Calculated properties

| Compound | Space group | System | Theory | Remark | Result | experiment |
|---|---|---|---|---|---|---|
| FeIn4 | Im-3m | spins 120° spiral | r2SCAN meta-GGA | - | N(E) within ~0.4 eV of E_F 0.538 states/eV per atom; max. atomic spin moment m_s 2.521 μB | - |
| NbWSe2Te2 | P3m1 | -0.5% biaxial strain in the (0001) plane | vdW-DF-cx | doubtful: the average over energy may be far from the value at the Fermi level itself, and can even change the other way | N(E) within ~0.4 eV of E_F 0.478 states/eV per atom | - |
| MnPd4CuGa2 | P4/mmm | - | DFT (PBEsol) | - | N(E) within ~0.4 eV of E_F 0.404 states/eV per atom; max. atomic spin moment m_s 3.713 μB | - |
| Pb3GeSi10 | R3m | - | r2SCAN meta-GGA | - | N(E) within ~0.4 eV of E_F 0.116 states/eV per atom | - |
| Ti3Ru2Ir | I4/mmm | - | optPBE-vdW | - | N(E) within ~0.4 eV of E_F 0.986 states/eV per atom | - |
| Pt2Ni | Immm | no spin | r2SCAN meta-GGA | - | N(E) within ~0.4 eV of E_F 1.691 states/eV per atom; total energy relative to the FM-initialised calculation 154.3 meV per Ni atom | - |
| Ni8AuInSn2 | P3m1 | at 8 GPa | r2SCAN meta-GGA | - | N(E) within ~0.4 eV of E_F 0.751 states/eV per atom | - |
| MnFePtNi9 | P4mm | - | DFT-LDA | - | N(E) within ~0.4 eV of E_F 1.242 states/eV per atom; spin polarization near the Fermi level -25.76 %; max. atomic spin moment m_s 2.952 μB | - |
| Cu2CdGeS2Te2 | Ama2 | +1.6% biaxial strain in the (100) plane | DFT (PBEsol) | - | N(E) within ~0.4 eV of E_F 0.197 states/eV per atom; strain energy E_s 3.911 meV/atom; average in-plane normal stress (+ tensile, − compressive) 1.620 GPa | - |
| Ta2WFe | P4/mmm | spins alternating (001) planes | BLYP+SOC | - | N(E) within ~0.4 eV of E_F 0.716 states/eV per atom; max. atomic spin moment m_s 0.762 μB; highest atom-resolved orbital moment m_L in absolute value 0.038 μB | - |
| ScMnPb | Pnma | - | HSE06 hybrid DFT | - | N(E) within ~0.4 eV of E_F 0.487 states/eV per atom; max. atomic spin moment m_s 4.237 μB | - |
| CaPdSn4 | Cmcm | - | DFT (PBEsol) | - | N(E) within ~0.4 eV of E_F 0.450 states/eV per atom | - |
| Fe2Ni9As | P4/mmm | at 5 GPa | optPBE-vdW | - | N(E) within ~0.4 eV of E_F 0.939 states/eV per atom; spin polarization near the Fermi level -47.61 %; max. atomic spin moment m_s 2.883 μB | - |
| CrMo2Mn6Si3 | C2/m | - | DFT (PBEsol) | - | N(E) within ~0.4 eV of E_F 0.746 states/eV per atom | - |
| PbCu3O4 | Pc | - | optPBE-vdW | - | N(E) within ~0.4 eV of E_F 0.710 states/eV per atom; spin polarization near the Fermi level -13.76 %; max. atomic spin moment m_s 0.299 μB | - |
| La3TiAl2O9 | P-3m1 | - | rMS-RPBEl | - | N(E) within ~0.4 eV of E_F 0.236 states/eV per atom; spin polarization near the Fermi level 78.76 %; max. atomic spin moment m_s 0.699 μB | - |
| CsCl-type MnRh | - | spins parallel | r2SCAN meta-GGA | - | N(E) within ~0.4 eV of E_F 0.798 states/eV per atom; spin polarization near the Fermi level 63.28 %; max. atomic spin moment m_s 3.707 μB | MnRh (tetragonal CuAu (L1_0) type, P4/mmm): ordered moment 2.3 μB (for Mn, 77 K, neutron diffraction) |
| Sc4Bi3Se | Pm-3m | Immm order with 50% unlike pairs | MS-B86bl | - | N(E) within ~0.4 eV of E_F 0.378 states/eV per atom | - |
| Rh6Cu3AlIn2 | C2/m | - | HSE06 hybrid DFT | - | N(E) within ~0.4 eV of E_F 0.615 states/eV per atom | - |
| Ti6W5Al | Immm | +3% uniaxial strain along [100], other dimensions held | TM | - | N(E) within ~0.4 eV of E_F 1.134 states/eV per atom | - |
| Mo3VS8 | P-6m2 | at 4.5 GPa | r2SCAN+rVV10 | - | N(E) within ~0.4 eV of E_F 0.109 states/eV per atom; spin polarization near the Fermi level -48.59 %; max. atomic spin moment m_s 0.898 μB | - |
| IrCo6Ni5 | Cmmm | - | r2SCAN meta-GGA | - | N(E) within ~0.4 eV of E_F 0.854 states/eV per atom; spin polarization near the Fermi level -61.78 %; max. atomic spin moment m_s 2.014 μB | - |
| HfSnSe2Te2 | P3m1 | - | MS2 | - | N(E) within ~0.4 eV of E_F 0.235 states/eV per atom | - |
| Pt2Ni9Ge | I4/mmm | I4/mmm order with 67% unlike pairs | BEEF-vdW | - | N(E) within ~0.4 eV of E_F 1.354 states/eV per atom; spin polarization near the Fermi level -40.53 %; max. atomic spin moment m_s 0.569 μB | - |